Simulation summary

| compound | system | functional | remark | result |
|---|---|---|---|---|
| a shorted capacitor of tetragonal (P42/nmc) ZrO2 (100) between Ir(110) electrodes | 8 cation planes thick, clamped to the polar phase's lattice, pseudocubic indices, fourfold axis in the plane along the polar phase's long axis, fcc Ir strained to fit the film, abrupt single-domain model | RPBE on r2SCAN+rVV10 geometries | not checked against measurements | out-of-plane electric field in the film (magnitude) 0.4 MV/cm |
| short-circuited W(001)/Hf0.5Zr0.5O2(001)/W(001) capacitor with the film in the ferroelectric Pca2_1 phase | 8-cation-layer monodomain ordered-alloy film, abrupt interfaces, body-centered cubic tungsten strained to match, cubic fluorite as the polarization reference | RPBE on r2SCAN+rVV10 geometries | not checked against measurements; the electrode is strained by up to 5.2% | out-of-plane electric field in the film (negative if it opposes the polarization) 1.7 MV/cm |
| a shorted capacitor of wurtzite Al0.67Sc0.33N (0001) between Mo(110) electrodes | 8 cation planes thick, ordered alloy with zigzag chains of the rarer cation, bcc Mo strained to fit the film, single domain, with Ti in place of the metal of the electrode's first plane at its top interface, polarized toward the top interface | r2SCAN+rVV10 | not checked against measurements; an interface reacted | out-of-plane electric field in the film (negative if it opposes the polarization) -1.1 MV/cm |
| Cr/o-Hf0.5Zr0.5O2/Cr stack in short circuit ((001)-oriented Pca2_1 film, (110)-oriented metal) | 8-cation-layer monodomain ordered-alloy film, abrupt interfaces, body-centered cubic chromium strained to match, cubic fluorite as the polarization reference | RPBE on r2SCAN+rVV10 geometries | not checked against measurements; the electrode is strained by up to 5.4% | out-of-plane electric field in the film (negative if it opposes the polarization) 1.7 MV/cm |
| orthorhombic (Pca2_1) Hf0.5Zr0.5O2(001) ferroelectric capacitor with Ti-terminated TiN(111) electrodes at zero bias | 8 cation planes thick, ordered alloy, rock-salt TiN strained to fit the film, abrupt single-domain model, polarization counted from cubic fluorite, with 1/2 O added and 1/2 H added for each outermost cation at its top interface, polarized toward the top interface | TASK on r2SCAN+rVV10 geometries | not checked against measurements | out-of-plane electric field in the film (negative if it opposes the polarization) -0.2 MV/cm |
| polar o-phase (Pca21) Hf0.5Zr0.5O2(001) capacitor with LaO-terminated LaNiO3(001) top and bottom electrodes shorted together | 8 cation planes thick, ordered alloy, cubic perovskite LaNiO3 strained to fit the film, abrupt single-domain model, polarization counted from cubic fluorite | LDA on r2SCAN+rVV10 geometries | not checked against measurements; the electrode is strained by up to 6.2%; an electrode reconstructed | out-of-plane electric field in the film (negative if it opposes the polarization) -2.1 MV/cm |
| a shorted capacitor of polar (Pca21) Hf0.5Zr0.5O2 (001) between Mo(110) electrodes | 8 cation planes thick, ordered alloy, at +1% biaxial strain, bcc Mo strained to fit the film, abrupt single-domain model, polarization counted from cubic fluorite | r2SCAN+rVV10 | not checked against measurements | out-of-plane electric field in the film (negative if it opposes the polarization) -1.2 MV/cm |
| a shorted capacitor of tetragonal (P4mm) PbTiO3 (001) between Ni-ended NiAl(001) electrodes | 16 cation planes thick, ending in TiO2 below and PbO above, CsCl-type NiAl strained to fit the film, abrupt single-domain model, polarized toward the top interface | PBEsol on r2SCAN+rVV10 geometries | not checked against measurements | out-of-plane electric field in the film (negative if it opposes the polarization) -1.7 MV/cm |
| a shorted capacitor of tetragonal (P4mm) PbTiO3 (001) between Ru-ended RuAl(001) electrodes | 16 cation planes thick, ending in TiO2 below and PbO above, CsCl-type RuAl strained to fit the film, abrupt single-domain model, polarized toward the top interface | r2SCAN+rVV10 | not checked against measurements; the electrode is strained by up to 8.0% | out-of-plane electric field in the film (negative if it opposes the polarization) -0.9 MV/cm |
| MFM capacitor of tetragonal (P4mm) KNbO3 (001) with its TiN(001) top and bottom electrodes shorted | 16 cation planes thick, ending in NbO2 below and KO above, rock-salt TiN strained to fit the film, started as one domain, polarized toward the top interface, polarity named as it started | RPBE on r2SCAN+rVV10 geometries | not checked against measurements; the electrode is strained by up to 6.0%; the film split into two opposed domains, so its polarization and field are only means; carriers spilled into the film in r2SCAN+rVV10, so barriers and fields reflect a pinned band edge, not the interface; rough, as the potential in the film isn't linear | out-of-plane electric field in the film (negative if it opposes the polarization) -1.0 MV/cm |
| orthorhombic (Pca2_1) Hf0.5Zr0.5O2(001) ferroelectric capacitor with Ta-terminated TaN(111) electrodes at zero bias | thickness 8 cation planes, ordered alloy, NaCl-type TaN strained to the film, abrupt single-domain model, cubic fluorite as the polarization reference, top interface with 1/2 additional H per outermost cation, polarization up (toward the top) | RPBE on r2SCAN+rVV10 geometries | not checked against measurements; an electrode reconstructed | out-of-plane electric field in the film (negative if it opposes the polarization) -0.1 MV/cm |
| a shorted capacitor of tetragonal (P4mm) PbZr0.5Ti0.5O3 (001) between Co-ended CoAl(001) electrodes | 16 cation planes thick, ending in (Zr,Ti)O2 below and PbO above, ordered alloy, CsCl-type CoAl strained to fit the film, abrupt single-domain model, polarized toward the top interface | r2SCAN+rVV10 | not checked against measurements; sensitive to spin | out-of-plane electric field in the film (negative if it opposes the polarization) -3.2 MV/cm |
| ferroelectric t-PbTiO3(001) (P4mm) between (001)-oriented iridium plates with no voltage across them | TiO2-terminated bottom, PbO-terminated top, 16 cation monolayers, fcc Ir electrodes strained to match the film, abrupt single-domain supercell, polarization pointing toward the top electrode | LDA on r2SCAN+rVV10 geometries | not checked against measurements | out-of-plane electric field in the film (negative if it opposes the polarization) 0.8 MV/cm |
| ferroelectric t-PbZr0.5Ti0.5O3(001) (P4mm) between (001)-oriented platinum plates with no voltage across them | 16 cation planes thick, ending in (Zr,Ti)O2 below and PbO above, ordered alloy, fcc Pt strained to fit the film, abrupt single-domain model, polarized toward the top interface | RPBE on r2SCAN+rVV10 geometries | not checked against measurements | out-of-plane electric field in the film (negative if it opposes the polarization) -0.7 MV/cm |
| short-circuited RhAl/BaTiO3/RhAl (001) heterostructure with Rh-terminated RhAl and with BaTiO3 in the tetragonal P4mm phase | BaO-terminated film of 17 cation planes, RhAl electrodes (CsCl structure) coherently strained to the film, sharp interfaces, monodomain | PBEsol in Quantum ESPRESSO on r2SCAN+rVV10 geometries | not checked against measurements; the electrode is strained by up to 5.7% | out-of-plane electric field in the film (negative if it opposes the polarization) 0.4 MV/cm |
| TaC(110)/FE-Hf0.5Zr0.5O2(001) (Pca2_1)/TaC(110) junction at zero bias (short circuit) | 8 cation layers, ordered alloy, rock-salt TaC strained to match the film, abrupt interfaces, single domain, polarization referenced to cubic fluorite | r2SCAN+rVV10 | not checked against measurements | out-of-plane electric field in the film (negative if it opposes the polarization) -6.8 MV/cm |